We ran r2SCAN ΔSCF on an O atom (neighbours Ga at 1.86 Å (which has 4 O), Ga at 1.87 Å (4 O), Ga at 1.92 Å (4 O); 2.07 Å from the defect) at an O vacancy (charge +2; the missing O was bonded to 3 Ga; nearest metals Ga at 2.1 Å, Ga at 2.2 Å, Ga at 3.0 Å, Ga at 3.1 Å and Ga at 3.3 Å) in amorphous Ga2O3 (remark: not checked against measurements; a learned potential made the glass; without the cell's charged background, about 0.2 eV higher per unit of positive charge) and found that its O 1s core-level shift (CLS) from the mean O binding energy in the pristine film is 1.13 eV.

When an O atom (in Cl2MoO; bonded to Mo) of the adsorbed product of the step MoO2Cl2 → MoOCl2* + O* on bare Cu(111) (coverage 1.14 per nm²) is calculated with RPBE ΔSCF on r2SCAN+rVV10 geometries (remark: not checked against measurements; not fully relaxed in its magnetic state; the product may have lower forms), the BE(O 1s) + Φ(adsorbate-free surface) − BE(O 1s, O bonded to Mo in MoO₂Cl₂ gas) is -3.21 eV.

When an O atom (bonded to 1 Si at 1.58 Å and 1 Ga at 1.85 Å with an angle of 115°; 2.6 Å from the defect's centre; 1.4 Å into the amorphous SiO2 from the interface at the N face (000-1) of GaN) at an O vacancy (charge 0; 1.7 Å into the amorphous SiO2 from the interface at the N face (000-1) of GaN) in a stack of SiO₂ on the polar planes of GaN is calculated with HSE06 ΔSCF (remark: atoms' shifts narrowly missed their lab check; one small model of the interface), the O 1s core-level shift with respect to the mean binding energy in the interior of a-SiO₂ without the defect is -1.64 eV.

We ran LAK ΔSCF on r2SCAN geometries on an O atom (bonded to 3 Hf at 2.09 to 2.16 Å and 1 Ti at 2.32 Å; bonded to the added Ti; 4.3 Å into the monoclinic HfO2(010) from the electrode's outer plane) at Ti on Hf's site (3.2 Å into the monoclinic HfO2(010) from the electrode's outer plane) in a stack of Mo(110)–monoclinic HfO₂(010)–Mo(110) junction with O added at an areal density of 5.6 nm⁻² (remark: atoms' shifts narrowly missed their lab check; one small model of the interface; the shift's zero is unsure by a few tenths of an eV) and found that its O 1s core-level shift relative to the mean binding energy 3 to 5.5 Å from the metal in defect-free monoclinic HfO₂(010) is -0.21 eV.

We ran HSE06 ΔSCF on an O atom (bonded to 1 H at 0.97 Å and 3 Hf at 2.21 to 2.83 Å; bonded to the added H; 1.8 Å into the amorphous HfO2 from the interface) at an O vacancy with added H (charge +3; 0.9 Å into the amorphous HfO2 from the interface) in a stack of amorphous HfO₂ film on amorphous SiO₂ (remark: atoms' shifts narrowly missed their lab check; one small model of the interface; includes a wider rearrangement of the stack; atoms move off their sites; the passivant doesn't stay bonded at the defect) and found that its O 1s core-level shift with respect to the mean binding energy in the interior of a-HfO₂ without the defect is 2.44 eV.

When an O atom (in COS; bonded to C, and to Si of the surface; accepting an H bond from O) of reacted COS (turned into C2H3OS (with CH3 from the slab, on Si)) on α-cristobalite SiO2(101) with 2.4 OSiMe3 and 2.4 OH per nm² (coverage 0.61 per nm²) is calculated with r2SCAN ΔSCF on r2SCAN+rVV10 geometries (remark: not checked against measurements; one of several forms of this termination; other products may be lower), the O 1s binding energy minus that of O bonded to C in gaseous COS is -2.58 eV, the initial-state contribution to the O 1s core-level shift relative to O bonded to C in gas-phase COS is -1.24 eV and the final-state contribution to the O 1s core-level shift relative to O bonded to C in gas-phase COS is -1.34 eV.

We ran r2SCAN ΔSCF on HSE06 geometries on an O atom (bonded to 3 Al at 1.73 to 1.86 Å; 2.4 Å from the defect's centre; 2.7 Å into the amorphous Al2O3 from the interface) at an O vacancy (charge 0; 4.4 Å into the amorphous Al2O3 from the interface) in a stack of amorphous Al2O3 on β-Ga2O3(-201) (remark: atoms' shifts narrowly missed their lab check; one small model of the interface; the glass has partly ordered; includes this model's interface dipole) and found that its O 1s core-level binding-energy shift vs. the mean line in undefected β-Ga₂O₃ is 0.11 eV.

We ran HSE06 ΔSCF on r2SCAN geometries on an O atom (neighbours Ga at 1.83 Å (which has 4 O), Zn at 1.87 Å (3 O), Ga at 1.87 Å (5 O); 2.49 Å from the defect) at interstitial H (charge -1; as H on metal; nearest metals Ga at 1.6 Å, Zn at 1.9 Å, Ga at 3.0 Å, Ga at 3.3 Å and Ga at 3.6 Å) in amorphous Ga-Zn oxide (Ga:Zn = 2:1) (remark: not checked against measurements; a learned potential made the glass; usually not the lowest form at this charge; includes a lasting rearrangement of the glass; without the cell's charged background, about 0.2 eV higher per unit of positive charge) and found that its O 1s core-level shift (CLS) from the mean O binding energy in the pristine film is -0.37 eV.

When an O atom (neighbours Ga at 1.94 Å (which has 5 O), In at 2.05 Å (6 O), In at 2.09 Å (6 O)) in a-InGaO (In:Ga = 3:1) (defect-free, quenched sample 7) is calculated with HSE06 ΔSCF on r2SCAN geometries (remark: not checked against measurements; a learned potential made the glass), the O 1s core-level shift (CLS) from the mean O binding energy in the pristine film is -0.31 eV.

When an O atom (bonded to C, and to Si of the surface; accepting an H bond from O) of intact adsorbed butanal on amorphous Si2N2O with 1.7 NH2, 3.4 OH and 3.4 NH per nm² (coverage 0.85 per nm²) is calculated with r2SCAN ΔSCF on r2SCAN+rVV10 geometries (remark: not checked against measurements; one small patch, and a learned potential made the glass; the surface is metastable, as it has a lower form), the core-level O 1s binding-energy shift (relative to O bonded to C in gaseous butanal) is -1.27 eV, the initial-state part of the O 1s shift (relative to O bonded to C in gaseous butanal) is 0.26 eV and the final-state (screening) part of the O 1s shift (relative to O bonded to C in gaseous butanal) is -1.53 eV.

We ran PBEsol ΔSCF on HSE06 geometries on an O atom (bonded to 3 Al at 1.80 to 1.85 Å; 4.0 Å from the defect's centre; 2.8 Å into the amorphous Al2O3 from the interface) at an O vacancy (charge +2; 0.5 Å into the amorphous Al2O3 from the interface) in a stack of amorphous ZrO₂ film on amorphous Al₂O₃ (remark: atoms' shifts narrowly missed their lab check; one small model of the interface; includes a wider rearrangement of the stack; not converged with the cell's size) and found that its change in the same atom's O 1s binding energy on introducing the defect is 0.60 eV and its O 1s initial-state shift referenced to the same atom without the defect is 0.85 eV.

We ran r2SCAN ΔSCF on a complex of a substitutional scandium impurity at the zirconium site and a substitutional scandium impurity at the zirconium site in m-zirconium dioxide (charge 0, atom: O with 1 O at 1.48 Å and 2 Sc at 2.10 to 2.26 Å, 2.1 Å from the defect) (remark: such values missed their lab check) and found that its O 1s BE shift referenced to the same crystallographic site in the pristine host is 2.28 eV, its O 1s binding energy minus its site-averaged value in the defect-free lattice is 2.05 eV, its initial-state contribution to the O 1s core-level shift relative to the same site in the perfect crystal is 2.07 eV and its final-state contribution to the O 1s core-level shift relative to the same site in the perfect crystal is 0.21 eV.

We ran r2SCAN ΔSCF on an O atom (neighbours Ga at 1.83 Å (which has 4 O), Zn at 1.89 Å (3 O), In at 2.11 Å (5 O); 3.67 Å from the defect) at an O vacancy (charge +2; the missing O was bonded to 1 In and 2 Zn; nearest metals Zn at 2.0 Å, Zn at 2.4 Å, In at 2.7 Å, Ga at 3.1 Å and Ga at 3.5 Å) in a-InGaZnO (In:Ga:Zn = 1:1:2) (remark: not checked against measurements; a learned potential made the glass; without the cell's charged background, about 0.2 eV higher per unit of positive charge) and found that its O 1s core-level shift (CLS) from the mean O binding energy in the pristine film is 0.37 eV.

We ran r2SCAN ΔSCF on a complex of a substitutional oxygen impurity at the nitrogen site and a substitutional cadmium impurity at the gallium site in gallium(III) nitride (charge 0, atom: O with 3 Ga at 1.95 to 1.97 Å and 1 Cd at 2.28 Å, part of the defect) (remark: such values missed their lab check) and found that its O 1s core-level shift with respect to O_N in the +1 charge state is -0.77 eV, its initial-state O 1s binding-energy shift with respect to the O_N defect with charge +1 is -0.86 eV and its final-state screening term in ΔE_B(O 1s) relative to O_N(q = +1) is 0.09 eV.

We ran LAK ΔSCF on r2SCAN geometries on an O atom (of a hydroxyl; neighbours Zn at 2.07 Å (which has 4 O), In at 2.15 Å (5 O), In at 2.35 Å (6 O); H at 0.995 Å; 0.99 Å from the defect) at an O vacancy holding two H (charge +2; as one H on metal and a hydroxyl; the missing O was bonded to 2 In and 2 Zn; nearest metals Zn at 1.8 Å, In at 2.4 Å, In at 2.4 Å, Zn at 2.8 Å and Zn at 3.6 Å) in a-InZnO (In:Zn = 1:5) (remark: a learned potential made the glass; without the cell's charged background, about 0.2 eV higher per unit of positive charge) and found that its O 1s core-level shift (CLS) from the mean O binding energy in the pristine film is 2.13 eV.

We ran HSE06 ΔSCF on an O atom (bonded to 1 H at 0.96 Å, 1 Si at 1.68 Å and 1 In at 2.39 Å; bonded to the added H; 2.0 Å into the amorphous SiO2 from the interface) at interstitial H (charge +1; 2.8 Å into the amorphous SiO2 from the interface) in a stack of amorphous SiO2 on amorphous InGaZnO4 (model 2) (remark: atoms' shifts narrowly missed their lab check; one small model of the interface; includes this model's interface dipole) and found that its O 1s core-level shift with respect to the mean binding energy in the interior of a-InGaZnO₄ without the defect is 3.73 eV.